Calculated properties

Ga0.375Al0.625As–Mg0.9375Cd0.0625S heterointerface, pseudomorphic on GaAs(110)
functional: HSE06 + spin-orbit coupling
valence-band edge of the first layer above that of the second layer: 2.324 eV
calculated Eg(first layer): 1.952 eV
calculated Eg(second layer): 4.265 eV

β-Al1.25In0.25Ga0.5O3–β-AlGa0.75In0.25O3 heterointerface, pseudomorphic on β-AlGa0.75In0.25O3(−201)
functional: a dielectric-dependent hybrid + spin-orbit coupling
remark: this method failed a lab check: barrier for holes
valence-band edge of the first layer above that of the second layer: -0.080 eV